First-principles data

1. clean (001)-oriented slab of monoclinic WO₃, etch step *OH + *OH → *O + H2O(g) (H2O forming from OH and a neighbouring OH; once the site has reacted with 2 HCl), simulation cell with a 1.08 nm² cross-section parallel to the surface: HSE06-D3(BJ)//r2SCAN+rVV10 (remark: not checked against measurements; the initial surface may have a lower form) reaction energy (to the separated products) 1.00 eV